DFT results

N_O defect near the interface between amorphous SiO$_2$ and the amorphous InGaZnO$_4$ beneath it, 3.0 Å into the amorphous InGaZnO4 from interface 1, at a site bonded to 1 Ga + 1 In + 2 Zn | TASK (remark: one site in one model; includes a wider rearrangement of the stack; not converged with the cell's size; an unsure charge correction; the same calculation in HSE06 missed its lab check) | thermodynamic charge-state transition energy (+5/-1) measured from the valence band top of amorphous InGaZnO$_4$ 1.40 eV